Simulation summary

NH3 adsorbate on a dried a-SiO2 slab with strained, exposed Si and 1.4 free OH groups/nm² (adsorbed as the whole molecule, 0.69 per square nanometre) was studied in r2SCAN+rVV10 (remark: this method missed its lab check; one small patch, and a learned potential made the glass; the surface is metastable, as it has a lower form), where its adsorption energy (negative if bound) equals -1.58 eV.